crystal  symmetry  system  functional  remark  result
VW₃Cr₄  P4/mmm  iron substituting for vanadium, 1 in 4  SOGGA11  doubtful: it includes the strain energy of another functional's geometry  substitution energy 0.63 eV
CaNb₂IrPt  Fmm2  -  r²SCAN  -  N(E) within ~0.4 eV of EF 0.630 states/eV per atom; G_VRH 52.67 GPa; E_Hill 140.8 GPa; ν (Hill average) 0.337; longitudinal wave speed cL in a polycrystal 4.694 km s⁻¹; polycrystalline transverse sound velocity 2.329 km s⁻¹